Calculated properties

Ti$_3$Co$_3$Ge$_2$Si (P3) was studied in PW91, where its DOS within ~0.4 eV of E$_F$ equals 0.746 states/eV per atom. Within GGA-PBE, a neutral Pb vacancy in PbGe (F-43m) (32-atom cell, Pb-rich) (remark: doubtful) is found to have a formation energy E$_f$ of 1.80 eV. Within AM05, a (010)-oriented β-tungsten diphosphide surface (5.6 Å film) is found to have a workfunction of 5.11 eV. Within r²SCAN, a (10$\bar{1}$0)-oriented Nb$_2$N$_3$ surface (P$\bar{3}$m1) (5.2 Å film) (remark: doubtful) is found to have a DOS within ~0.2 eV of E$_F$ of 0.132 states/eV per atom. Within GGA-PBEsol, a neutral Ga vacancy in zinc-blende GaAs (F-43m) (32-atom cell) (remark: doubtful: the moment doesn't fit the electron count, so bands are partly filled on this k-mesh) is found to have a total magnetic moment per cell of 1.649 Bohr magnetons and a maximum spin magnetic moment on a single atom of 0.085 Bohr magnetons. Within BLYP, the (100) surface of LiGaSSe (Pmn21) (9.7 Å film) (remark: doubtful: it includes the strain energy of another functional's geometry) is found to have a surface energy per unit area of 0.12 J m⁻². The (001) surface of galena (PbS) (Fm-3m) (8.9 Å film) was studied in r²SCAN, where its EA equals 3.32 eV. As measured, PbS (Fm-3m) has an electron affinity of 4.6 eV (300 K). Within MACE-MPA-0 (machine-learned potential), permingeatite (Cu$_3$SbSe$_4$) is found to have a formation enthalpy of -0.19 eV/atom. Measurements on Cu3SbSe4 (I-42m) find a formation enthalpy of -178.6 kJ/mol (298 K, EMF). Within r2SCAN+D3(BJ), CsCu$_4$As$_3$ (P4/mmm) is found to have a DOS within ~0.4 eV of E$_F$ of 0.495 states/eV per atom. Within LDA, a (101)-oriented rutile germanium oxide surface (P4$_2$/mnm) (7.2 Å film) is found to have a mean nearest-neighbor separation of 1.827 Å, a geometric slab thickness excluding atomic radii of 6.375 Å and a shortest nearest-neighbor distance of 1.776 Å. Within PET-OMAD-S (machine-learned potential), HfNb$_2$ (P$\bar{3}$m1) is found to have a formation enthalpy of 0.08 eV/atom. Within GGA-PBEsol, a Te$_{\mathrm{Sb}}$ center (site 6 of 7) in In$_5$Ga$_2$Sb$_7$ (R3m) (14.3% Te) (remark: doubtful) is found to have a DOS within ~0.4 eV of E$_F$ of 0.212 states/eV per atom.